{"compound": "NbVC", "space_group": "No. 11", "method": "DFT (PBEsol)", "density of states N(E) averaged over approximately EF ± 0.2 eV [states/eV per atom]": 0.597, "free-carrier plasma energy averaged over all directions [eV]": 3.079, "directionally averaged resistivity–mean free path product [10⁻¹⁶ Ω m²]": 15.88}
{"compound": "BeCdSnSiP4", "space_group": "No. 82", "method": "PET-OMat-S (machine-learned potential)", "bulk modulus B0 [GPa]": 72}
{"compound": "CdSiF6", "space_group": "No. 148", "method": "r2SCAN meta-GGA", "static relative permittivity": 5.3}
{"compound": "VIrGe", "space_group": "No. 216", "method": "DFT (PBEsol)", "bulk modulus B0 [GPa]": 205}
{"compound": "Ag2SiS3", "space_group": "Cc", "system": "-1% uniaxial strain along [010]", "method": "AM05", "calculated smallest valence-to-conduction band gap at the same k-point [eV]": 1.465}
{"compound": "Y2ScRh3", "space_group": "P4/mmm", "method": "r2SCAN meta-GGA", "density of states N(E) averaged over approximately EF ± 0.2 eV [states/eV per atom]": 0.422, "free-carrier plasma energy averaged over all directions [eV]": 4.969, "free-carrier plasma energy in the ab plane [eV]": 4.785, "unscreened plasma frequency along c [eV]": 5.317, "directionally averaged resistivity–mean free path product [10⁻¹⁶ Ω m²]": 14.40, "(ρλ)_ab [10⁻¹⁶ Ω m²]": 15.49}
{"compound": "GeSi4", "space_group": "No. 12", "method": "r2SCAN meta-GGA", "remark": "without LO-TO splitting", "highest-frequency Γ mode without LO–TO splitting [cm⁻¹]": 506}
{"compound": "As2S2Te", "space_group": "No. 160", "method": "rVV10", "calculated bandgap energy [eV]": 0.66}
{"compound": "Nb2TiMo3", "space_group": "No. 35", "method": "r2SCAN meta-GGA", "V/N [A^3/atom]": 16.5}
{"compound": "Al2S3", "space_group": "I41md", "method": "r2SCAN meta-GGA", "remark": "without LO-TO splitting", "highest-frequency Γ mode without LO–TO splitting [cm⁻¹]": 544}
{"compound": "CdTlPSe", "space_group": "No. 160", "method": "mBJ", "harmonic mean of the directional hole effective masses [m_0]": 0.206}
{"compound": "K3RbAu2P2", "space_group": "Pm", "method": "WC", "formation enthalpy [eV per atom]": -0.50}